Simulation summary

optB86b-vdW on r2SCAN geometries run on rhodium aluminide (No. 221), vacancy-assisted Ga migration, at an Al lattice site with a paired Al vacancy, rich limits bounded by the pure elements or by spontaneously forming vacancies, no competing compounds included (remark: the same calculation in r2SCAN missed its lab check; diffusion in real samples may be far faster) finished: activation energy of diffusion with equilibrium vacancies (Rh-rich) = 1.88 eV, activation energy of diffusion with equilibrium vacancies (Al-rich) = 3.61 eV
optB86b-vdW on r2SCAN geometries run on Ta2C (P-3m1), Na migration by the vacancy mechanism, on Ta's site, paired with a vacancy of Ta, rich limits set by the pure elements or spontaneous vacancies, ignoring other compounds (remark: the same calculation in r2SCAN missed its lab check; diffusion in real samples may be far faster) finished: activation energy of diffusion with equilibrium vacancies (Ta-rich) = 8.05 eV, activation energy of diffusion with equilibrium vacancies (C-rich) = 7.06 eV
RPBE on r2SCAN geometries run on niobium(III) nitride (No. 187), vacancy-assisted Ni migration, at a Nb lattice site with a paired Nb vacancy, rich limits bounded by the pure elements or by spontaneously forming vacancies, no competing compounds included (remark: the same calculation in r2SCAN missed its lab check; diffusion in real samples may be far faster) finished: activation energy of diffusion with equilibrium vacancies (Nb-rich) = 5.07 eV, activation energy of diffusion with equilibrium vacancies (N-rich) = 3.16 eV
optB86b-vdW on r2SCAN geometries run on hafnium(IV) carbide (No. 225), vacancy-assisted Au migration, at a Hf lattice site with a paired Hf vacancy, rich limits bounded by the pure elements or by spontaneously forming vacancies, no competing compounds included (remark: the same calculation in r2SCAN missed its lab check; an upper bound; a lower path may be missing; diffusion in real samples may be far faster) finished: activation energy of diffusion with equilibrium vacancies (Hf-rich) = 9.98 eV, activation energy of diffusion with equilibrium vacancies (C-rich) = 8.56 eV
r2SCAN meta-GGA run on dinickel silicide (No. 62), vacancy-assisted Ta migration, Ni-site species + V_Ni pair, cell setting b < a < c, chemical-potential range cut off by elemental precipitation or spontaneous vacancies, stability against other compounds not imposed (remark: this method missed its lab check; diffusion in real samples may be far faster) finished: activation energy of diffusion with equilibrium vacancies (Ni-rich) = 2.66 eV, activation energy of diffusion with equilibrium vacancies (Si-rich) = 1.86 eV
optB86b-vdW on r2SCAN geometries run on Al3Ni2 (No. 164), V_{Ni} migration, self-diffusion, rich conditions limited only by precipitation of the pure elements or spontaneous vacancies, not by secondary compounds (remark: the same calculation in r2SCAN missed its lab check; the whole cell distorts, so it may depend on the cell's size; diffusion in real samples may be far faster) finished: activation energy of diffusion with equilibrium vacancies (Ni-rich) = 4.32 eV, activation energy of diffusion with equilibrium vacancies (Al-rich) = 2.77 eV
optB86b-vdW on r2SCAN geometries run on titanium (No. 194), vacancy-assisted Sb migration, on the Ti sublattice, in a pair with one Ti vacancy (remark: the same calculation in r2SCAN missed its lab check on differences between solutes) finished: activation energy of diffusion with equilibrium vacancies = 2.57 eV, activation energy of diffusion at a fixed vacancy concentration = 0.39 eV
PBEsol on r2SCAN geometries run on zirconium(IV) carbide (No. 225), vacancy-assisted Au migration, at a C lattice site with a paired C vacancy, rich limits bounded by the pure elements or by spontaneously forming vacancies, no competing compounds included (remark: the same calculation in r2SCAN missed its lab check; diffusion in real samples may be far faster) finished: activation energy of diffusion with equilibrium vacancies (Zr-rich) = 3.22 eV, activation energy of diffusion with equilibrium vacancies (C-rich) = 4.19 eV